DFT results

Compound	System	Functional	Remark	Migration barrier E_m, [-101] direction [eV]	Migration barrier E_m, [1-21] direction [eV]	Excess migration barrier over bulk for the easiest direction [eV]	Migration barrier in the easiest direction minus the bulk's, plus the segregation energy [eV]
diffusion of the interstitial H along the coincidence interface of Si-terminated CoSi2(111) with N-terminated wurtzite AlN(000-1)	9:13 supercell match, relative rotation 13.9°, with the strain (0.7% and 0.7%) applied to AlN	RPBE	the same calculation in r2SCAN missed its lab check; an idealized interface	0.81	0.81	0.60	-0.26